With r2SCAN meta-GGA, we obtain for Co<sub>2</sub>Cu<sub>2</sub>Al (R-3m) (remark: doubtful: a missing or small moment may come from starting with too little spin, or none) a lattice parameter along the a axis of 2.558 Å and a cell length c of 29.81 Å. With r²SCAN+D3(BJ), we obtain for MoSTe (Pnma) a lattice parameter along the a axis of 13.91 Å, a b-axis lattice constant of 3.340 Å and a cell length c of 5.727 Å. With r2SCAN meta-GGA, we obtain for arsenic substituting for tellurium in Ge<sub>7</sub>S<sub>2</sub>Se<sub>4</sub>Te (R3m) (1 out of 4) a lattice parameter along the a axis of 3.884 Å, a cell length c of 74.83 Å, an average of the 6 shortest interatomic distances from the doping site of 2.832 Å and a relative change in mean atomic volume of -1.095 %. Calculations on cadmium substituting for aluminum (4-fold site) in La<sub>2</sub>CuZn<sub>4</sub>Al<sub>3</sub> (P-4m2) (6.67% Cd doping) with r2SCAN meta-GGA yield a lattice parameter along the a axis of 4.351 Å, a cell length c of 10.40 Å, an average of the 4 shortest interatomic distances from the doping site of 2.606 Å and a relative change in mean atomic volume of 0.620 %. Calculations on YWC<sub>2</sub> (Pnma) with r2SCAN meta-GGA yield a lattice parameter along the a axis of 5.719 Å, a b-axis lattice constant of 3.380 Å and a cell length c of 10.78 Å. Calculations on hafnium substituting for scandium in SrMgSc<sub>2</sub>Au<sub>4</sub> (R-3m) (1 out of 8) with r2SCAN meta-GGA yield a lattice parameter along the a axis of 4.690 Å, a cell length c of 27.58 Å, an average of the 7 shortest interatomic distances from the doping site of 2.818 Å and a relative change in mean atomic volume of -0.009 %. Calculations on Ta<sub>2</sub>W<sub>2</sub>MoS<sub>10</sub> (Cm) with r²SCAN+D3(BJ) yield a lattice parameter along the a axis of 27.16 Å, a b-axis lattice constant of 3.232 Å, a cell length c of 6.383 Å, a density of 6.891 g/cm³, an average distance from each atom to its closest neighbor of 2.418 Å and a β (conventional cell) of 99.60 °. With HSE06 hybrid DFT, we obtain for platinum substituting for lutetium in LuVO<sub>4</sub> (C2/c) (1 out of 4) a lattice parameter along the a axis of 4.952 Å, a cell length c of 11.12 Å, an average of the 8 shortest interatomic distances from the doping site of 2.358 Å and a relative change in mean atomic volume of -0.247 %. With r2SCAN meta-GGA, we obtain for indium substituting for germanium in cristobalite-type GeO<sub>2</sub> (P4<sub>1</sub>2<sub>1</sub>2) (1 out of 8) a lattice parameter along the a axis of 5.102 Å, a cell length c of 6.929 Å, an average of the 4 shortest interatomic distances from the doping site of 2.041 Å and a relative change in mean atomic volume of 1.872 %. With DFT (PBEsol), we obtain for NaPSe3 (P-1) a lattice parameter along the a axis of 6.628 Å, a b-axis lattice constant of 6.711 Å, a cell length c of 7.206 Å, a density of 3.837 g/cm³, an average distance from each atom to its closest neighbor of 2.354 Å and a minimum nearest-neighbour distance of 2.157 Å. With DFT (PBEsol), we obtain for Mg substituting for Ga in B2 CoGa (Pm-3m) (1 in 16) a lattice parameter along the a axis of 2.859 Å, an average of the 8 shortest interatomic distances from the doping site of 2.535 Å and a relative change in mean atomic volume of 0.516 %. With r2SCAN meta-GGA, we obtain for Hf<sub>3</sub>Zr<sub>3</sub>Co<sub>4</sub>Si<sub>6</sub> (Amm2) a lattice parameter along the a axis of 12.80 Å, a b-axis lattice constant of 3.815 Å and a cell length c of 9.958 Å.